crystal; symmetry; case; functional; E_strain [meV/atom]; avg. in-plane stress (+ = tension) [GPa]
Co2 Nb1 Si2 Ta1; P-4m2; +1.5% biaxial strain in the (001) plane, other dimensions held; GGA-PBEsol; 9.765; 7.002